At the LDA level, VCr3Ru4 in Im-3m (remark: doubtful: it includes the strain energy of another functional's geometry) shows a formation energy of 0.17 eV/atom.